beta-Ga2O3 (C2/m, #12), cadmium replacing gallium, octahedral Ga position, defect charge -1, N_defect = 1 x 10^20 cm^-3, carrier scattering of phonons omitted by PBEsol (partly with r2SCAN force constants) + T-matrix and Boltzmann transport (remark: the same calculation in r2SCAN missed its lab check on dopants that give free carriers; the defect's scattering is probably a little low; the longest shear waves are probably too slow) => mode-averaged phonon-defect scattering rate at 1 THz with only the interatomic force constants (IFCs) perturbed 0.23 ns⁻¹
3C-SiC (F-43m, #216), bromine replacing carbon, charge +1, defect conc. 1E20 cm-3, w/o free-carrier scattering by PBEsol (partly with r2SCAN force constants) + T-matrix and Boltzmann transport (remark: the same calculation in r2SCAN missed its lab check on dopants that give free carriers; the defect's scattering is probably a little low; from a small supercell, whose images affect the defect strongly) => mode-averaged phonon-defect scattering rate at 2 THz with only the interatomic force constants (IFCs) perturbed 0.15 ns⁻¹, mode-averaged phonon-defect scattering rate at 3 THz with only the interatomic force constants (IFCs) perturbed 1.1 ns⁻¹, mode-averaged phonon-defect scattering rate at 4 THz with only the interatomic force constants (IFCs) perturbed 6.3 ns⁻¹, mode-averaged phonon-defect scattering rate at 6 THz with only the interatomic force constants (IFCs) perturbed 260 ns⁻¹, mode-averaged phonon-defect scattering rate at 8 THz with only the interatomic force constants (IFCs) perturbed 110 ns⁻¹, mode-averaged phonon-defect scattering rate at 12 THz with only the interatomic force constants (IFCs) perturbed 100 ns⁻¹
wurtzite BeO, arsenic in an interstitial position, charge +3, defect conc. 1E20 cm-3, w/o free-carrier scattering by HSE06 (partly with r2SCAN force constants) + T-matrix and Boltzmann transport (remark: the same calculation in r2SCAN missed its lab check on dopants that give free carriers; the defect's scattering is probably a little low) => mode-averaged phonon-defect scattering rate at 3 THz with only the interatomic force constants (IFCs) perturbed 3.0 ns⁻¹, mode-averaged phonon-defect scattering rate at 4 THz with only the interatomic force constants (IFCs) perturbed 10 ns⁻¹, mode-averaged phonon-defect scattering rate at 6 THz with only the interatomic force constants (IFCs) perturbed 100 ns⁻¹, mode-averaged phonon-defect scattering rate at 8 THz with only the interatomic force constants (IFCs) perturbed 280 ns⁻¹, mode-averaged phonon-defect scattering rate at 12 THz with only the interatomic force constants (IFCs) perturbed 250 ns⁻¹, mode-averaged phonon-defect scattering rate at 16 THz with only the interatomic force constants (IFCs) perturbed 300 ns⁻¹
wurtzite GaN, cobalt replacing gallium, charge +2, defect conc. 1E20 cm-3, w/o free-carrier scattering by HSE06 (partly with r2SCAN force constants) + T-matrix and Boltzmann transport (remark: the same calculation in r2SCAN missed its lab check on dopants that give free carriers; the defect's scattering is probably a little low; the change in the bonds probably reaches beyond the atoms calculated; from a small supercell, whose images affect the defect strongly) => mode-averaged phonon-defect scattering rate at 1 THz with only the interatomic force constants (IFCs) perturbed 0.0091 ns⁻¹, mode-averaged phonon-defect scattering rate at 1.5 THz with only the interatomic force constants (IFCs) perturbed 0.059 ns⁻¹, mode-averaged phonon-defect scattering rate at 2 THz with only the interatomic force constants (IFCs) perturbed 0.24 ns⁻¹, mode-averaged phonon-defect scattering rate at 3 THz with only the interatomic force constants (IFCs) perturbed 2.0 ns⁻¹, mode-averaged phonon-defect scattering rate at 4 THz with only the interatomic force constants (IFCs) perturbed 11 ns⁻¹, mode-averaged phonon-defect scattering rate at 6 THz with only the interatomic force constants (IFCs) perturbed 52 ns⁻¹
zincblende ZnSe (F-43m, #216), carbon replacing zinc, 1 × 10²⁰ neutral defects per cubic centimeter by PBEsol (partly with r2SCAN force constants) + T-matrix and Boltzmann transport (remark: the same calculation in r2SCAN missed its lab check; from a small supercell, whose images affect the defect strongly) => mode-averaged phonon-defect scattering rate at 0.5 THz with only the interatomic force constants (IFCs) perturbed 0.41 ns⁻¹, mode-averaged phonon-defect scattering rate at 1 THz with only the interatomic force constants (IFCs) perturbed 14 ns⁻¹, mode-averaged phonon-defect scattering rate at 1.5 THz with only the interatomic force constants (IFCs) perturbed 73 ns⁻¹, mode-averaged phonon-defect scattering rate at 2 THz with only the interatomic force constants (IFCs) perturbed 33 ns⁻¹, mode-averaged phonon-defect scattering rate at 3 THz with only the interatomic force constants (IFCs) perturbed 19 ns⁻¹
beta-Si3N4 (P6_3/m, #176), boron replacing silicon, neutral charge state, 1 unpaired electron, defect concentration 1 × 10²⁰ cm⁻³ by PBEsol (partly with r2SCAN force constants) + T-matrix and Boltzmann transport (remark: the same calculation in r2SCAN missed its lab check; leaves out scattering by the defect's spin or reorientation; this method makes the pure crystal's conductivity far too high; sensitive to a small gap between the defect's levels) => mode-averaged phonon-defect scattering rate at 2 THz with only the interatomic force constants (IFCs) perturbed 0.55 ns⁻¹, mode-averaged phonon-defect scattering rate at 3 THz with only the interatomic force constants (IFCs) perturbed 4.5 ns⁻¹, mode-averaged phonon-defect scattering rate at 4 THz with only the interatomic force constants (IFCs) perturbed 5.3 ns⁻¹, mode-averaged phonon-defect scattering rate at 6 THz with only the interatomic force constants (IFCs) perturbed 32 ns⁻¹, mode-averaged phonon-defect scattering rate at 8 THz with only the interatomic force constants (IFCs) perturbed 60 ns⁻¹, mode-averaged phonon-defect scattering rate at 12 THz with only the interatomic force constants (IFCs) perturbed 79 ns⁻¹
monoclinic HfO2, nitrogen replacing oxygen, O3c site, q = +4, 1 unpaired e⁻, off-site N (interstitial-like, next to a vacancy), no phonon–free-carrier scattering, n_d = 1×10^20 cm⁻³ by r2SCAN + T-matrix and Boltzmann transport (remark: this method missed its lab check on dopants that give free carriers; the defect's scattering is probably a little low; leaves out scattering by the defect's spin or reorientation; the host's anharmonic force constants fit less well than usual) => mode-averaged phonon-defect scattering rate at 1.5 THz with only the interatomic force constants (IFCs) perturbed 10 ns⁻¹, mode-averaged phonon-defect scattering rate at 2 THz with only the interatomic force constants (IFCs) perturbed 34 ns⁻¹, mode-averaged phonon-defect scattering rate at 3 THz with only the interatomic force constants (IFCs) perturbed 98 ns⁻¹, mode-averaged phonon-defect scattering rate at 4 THz with only the interatomic force constants (IFCs) perturbed 130 ns⁻¹, mode-averaged phonon-defect scattering rate at 6 THz with only the interatomic force constants (IFCs) perturbed 170 ns⁻¹, mode-averaged phonon-defect scattering rate at 8 THz with only the interatomic force constants (IFCs) perturbed 180 ns⁻¹
zinc-blende InAs (F-43m), interstitial Al, charge +3, no free-carrier scattering, 1e20 defects/cm³ by PBEsol (partly with r2SCAN force constants) + T-matrix and Boltzmann transport (remark: the same calculation in r2SCAN missed its lab check on dopants that give free carriers; the defect's scattering is probably a little low; the host's gap nearly or wholly closes in this functional) => mode-averaged phonon-defect scattering rate at 0.5 THz with only the interatomic force constants (IFCs) perturbed 0.054 ns⁻¹, mode-averaged phonon-defect scattering rate at 1 THz with only the interatomic force constants (IFCs) perturbed 10 ns⁻¹, mode-averaged phonon-defect scattering rate at 1.5 THz with only the interatomic force constants (IFCs) perturbed 79 ns⁻¹, mode-averaged phonon-defect scattering rate at 2 THz with only the interatomic force constants (IFCs) perturbed 63 ns⁻¹
cubic BAs, chlorine in an interstitial position, charge +1, defect conc. 1E20 cm-3, w/o free-carrier scattering by r2SCAN + T-matrix and Boltzmann transport (remark: this method missed its lab check on dopants that give free carriers; rough, as an atom is too loosely held to be harmonic) => mode-averaged phonon-defect scattering rate at 1.5 THz with only the interatomic force constants (IFCs) perturbed 0.27 ns⁻¹, mode-averaged phonon-defect scattering rate at 2 THz with only the interatomic force constants (IFCs) perturbed 1.3 ns⁻¹, mode-averaged phonon-defect scattering rate at 3 THz with only the interatomic force constants (IFCs) perturbed 70 ns⁻¹, mode-averaged phonon-defect scattering rate at 4 THz with only the interatomic force constants (IFCs) perturbed 47 ns⁻¹, mode-averaged phonon-defect scattering rate at 6 THz with only the interatomic force constants (IFCs) perturbed 62 ns⁻¹, mode-averaged phonon-defect scattering rate at 8 THz with only the interatomic force constants (IFCs) perturbed 74 ns⁻¹
ZB InP, sodium in an interstitial position, charge +1, defect conc. 1E20 cm-3, w/o free-carrier scattering by r2SCAN + T-matrix and Boltzmann transport (remark: this method missed its lab check on dopants that give free carriers; the defect's scattering is probably a little low) => mode-averaged phonon-defect scattering rate at 0.5 THz with only the interatomic force constants (IFCs) perturbed 0.017 ns⁻¹, mode-averaged phonon-defect scattering rate at 1 THz with only the interatomic force constants (IFCs) perturbed 0.53 ns⁻¹, mode-averaged phonon-defect scattering rate at 1.5 THz with only the interatomic force constants (IFCs) perturbed 6.7 ns⁻¹, mode-averaged phonon-defect scattering rate at 2 THz with only the interatomic force constants (IFCs) perturbed 45 ns⁻¹, mode-averaged phonon-defect scattering rate at 3 THz with only the interatomic force constants (IFCs) perturbed 97 ns⁻¹
rutile GeO2, magnesium in an interstitial position, charge +2, defect conc. 1E20 cm-3, w/o free-carrier scattering by r2SCAN + T-matrix and Boltzmann transport (remark: this method missed its lab check on dopants that give free carriers; the defect's scattering is probably a little low) => mode-averaged phonon-defect scattering rate at 1.5 THz with only the interatomic force constants (IFCs) perturbed 3.5 ns⁻¹, mode-averaged phonon-defect scattering rate at 2 THz with only the interatomic force constants (IFCs) perturbed 12 ns⁻¹, mode-averaged phonon-defect scattering rate at 3 THz with only the interatomic force constants (IFCs) perturbed 82 ns⁻¹, mode-averaged phonon-defect scattering rate at 4 THz with only the interatomic force constants (IFCs) perturbed 220 ns⁻¹, mode-averaged phonon-defect scattering rate at 6 THz with only the interatomic force constants (IFCs) perturbed 140 ns⁻¹, mode-averaged phonon-defect scattering rate at 8 THz with only the interatomic force constants (IFCs) perturbed 130 ns⁻¹
zinc indium gallium oxide (ZnInGaO4) (R3m, #160), lead replacing gallium, ordered model, q = +1, n_def = 1×10²⁰ cm⁻³, without phonon-carrier scattering by r2SCAN + T-matrix and Boltzmann transport (remark: this method missed its lab check on dopants that give free carriers; the defect's scattering is probably a little low; the real, disordered material conducts heat much less well) => mode-averaged phonon-defect scattering rate at 0.5 THz with only the interatomic force constants (IFCs) perturbed 0.0066 ns⁻¹, mode-averaged phonon-defect scattering rate at 1 THz with only the interatomic force constants (IFCs) perturbed 0.10 ns⁻¹, mode-averaged phonon-defect scattering rate at 1.5 THz with only the interatomic force constants (IFCs) perturbed 0.62 ns⁻¹, mode-averaged phonon-defect scattering rate at 2 THz with only the interatomic force constants (IFCs) perturbed 3.8 ns⁻¹, mode-averaged phonon-defect scattering rate at 3 THz with only the interatomic force constants (IFCs) perturbed 32 ns⁻¹, mode-averaged phonon-defect scattering rate at 4 THz with only the interatomic force constants (IFCs) perturbed 36 ns⁻¹
diamond-cubic Ge (Fd-3m, #227), substitutional tantalum impurity, charge state +1, off-site Ta (interstitial–vacancy-like), free-carrier scattering neglected, defect concentration 1×10²⁰ cm⁻³ by PBEsol (partly with r2SCAN force constants) + T-matrix and Boltzmann transport (remark: the same calculation in r2SCAN missed its lab check on dopants that give free carriers; from a small supercell, whose images affect the defect strongly; the host's gap nearly or wholly closes in this functional; the force constants are rough; sensitive to a small gap between the defect's levels) => mode-averaged phonon-defect scattering rate at 0.5 THz with only the interatomic force constants (IFCs) perturbed 0.19 ns⁻¹, mode-averaged phonon-defect scattering rate at 1 THz with only the interatomic force constants (IFCs) perturbed 18 ns⁻¹, mode-averaged phonon-defect scattering rate at 1.5 THz with only the interatomic force constants (IFCs) perturbed 41 ns⁻¹, mode-averaged phonon-defect scattering rate at 2 THz with only the interatomic force constants (IFCs) perturbed 100 ns⁻¹, mode-averaged phonon-defect scattering rate at 3 THz with only the interatomic force constants (IFCs) perturbed 140 ns⁻¹, mode-averaged phonon-defect scattering rate at 4 THz with only the interatomic force constants (IFCs) perturbed 240 ns⁻¹
zincite (ZnO), strontium replacing zinc, 1 × 10²⁰ neutral defects per cubic centimeter by HSE06 (partly with r2SCAN force constants) + T-matrix and Boltzmann transport (remark: the same calculation in r2SCAN missed its lab check) => mode-averaged phonon-defect scattering rate at 1.5 THz with only the interatomic force constants (IFCs) perturbed 9.6 ns⁻¹, mode-averaged phonon-defect scattering rate at 2 THz with only the interatomic force constants (IFCs) perturbed 70 ns⁻¹, mode-averaged phonon-defect scattering rate at 3 THz with only the interatomic force constants (IFCs) perturbed 51 ns⁻¹, mode-averaged phonon-defect scattering rate at 4 THz with only the interatomic force constants (IFCs) perturbed 30 ns⁻¹